First-principles data

We ran DFT (r2SCAN) on NaZnAsO4 (P6_3) and found that its electron effective mass in the ab plane is 0.41 mₑ and its m_e* along c is 0.46 mₑ.
We ran DFT (r2SCAN) on Li2Nb4O11 (C2/c) and found that its electron effective mass perpendicular to the ab plane is 1.0 mₑ, its m_e*[010] is 1.7 mₑ and its m_e*[100] is 1.9 mₑ.
When RbCoScS3 (P21/m) is calculated with DFT (r2SCAN), the m_e*[010] is 1.4 mₑ, the effective electron mass at 12° to the ab-plane normal is 10 mₑ and the effective mass of electrons at an angle of 12° to the crystallographic a axis is 34 mₑ.
When Rb2KGaCl6 (P-3m1) is calculated with r²SCAN+rVV10, the electron effective mass in the ab plane is 0.57 mₑ and the m_e* along c is 1.0 mₑ.
When Ba2Ca3Bi4 (P2_1/c) is calculated with r²SCAN+rVV10, the electron mass in a direction 7° away from the perpendicular to the b–c plane is 0.59 mₑ, the electron effective mass m_e* at 7° from c is 1.1 mₑ and the m_e*[010] is 1.4 mₑ.
When Li2(BH4)(NH2) (R-3) is calculated with DFT (r2SCAN), the electron effective mass in the ab plane is 0.77 mₑ and the m_e* along c is 0.95 mₑ.
When BiTiNbO6 (P-31c) is calculated with DFT (r2SCAN), the electron effective mass in the ab plane is 1.2 mₑ and the m_e* along c is 0.69 mₑ.
We ran DFT (r2SCAN) on LiIO3 (Pna2_1) and found that its m_e*[010] is 0.91 mₑ, its m_e* along c is 1.3 mₑ and its m_e*[100] is 3.1 mₑ.
When Zr2At3Cl3 (Amm2) is calculated with r²SCAN+rVV10, the m_e*[010] is 1.4 mₑ, the m_e* along c is 1.6 mₑ and the m_e*[100] is 4.2 mₑ.
When CsRb3P2O7 (C2/m) is calculated with DFT (r2SCAN), the effective mass of electrons at an angle of 3° to [101] is 0.41 mₑ, the m_e*[010] is 0.46 mₑ and the electron effective mass m_e* at 21° from c is 0.48 mₑ.
We ran DFT (r2SCAN) on AgCoIO6 (C2) and found that its effective electron mass at 7° to the ab-plane normal is 1.6 mₑ, its m_e*[010] is 1.6 mₑ and its effective mass of electrons at an angle of 7° to the crystallographic a axis is 18 mₑ.
We ran r²SCAN+rVV10 on Ba6P3N (R-3) and found that its electron effective mass in the ab plane is 0.35 mₑ and its m_e* along c is 0.37 mₑ.